First-principles data

When RbLiSiF6 in P312 is calculated with PBEsol (remark: doubtful), the harmonic mean of the directional hole effective masses is 7.948 m_0.
We ran PBEsol on Mg3Cd3Se2Te4 in P3m1 and found that its harmonic mean of the directional hole effective masses is 0.288 m_0.